| formula | space group | method | mean density of states in a window of roughly ±0.4 eV centred on E_F [states/eV per atom] | formation energy referenced to the P4/mmm phases of Hf₃Fe₂Ni and Ti₃Fe₂Ni [meV per atom] |
|---|---|---|---|---|
| Fe₄Hf₃Ni₂Ti₃ | I4/mmm, no. 139 | HISS | 0.419 | 44.81 |